r²SCAN on r²SCAN+rVV10 geometries predicts that an F atom (bonded to C, and to Ti of the surface; one of 2 alike) of intact adsorbed hexafluorobutadiene on clean anatase TiO₂(101) surface (0.86 nm⁻² coverage) (remark: at best metastable, as a reacted form is lower) has a Bader charge of F (ground state) of -0.67 e, a Bader charge of F (with the core hole, counting its charge) of 0.03 e and an adsorbate's gain of Bader electrons with the core hole (which overstates the charge transfer) of 0.08.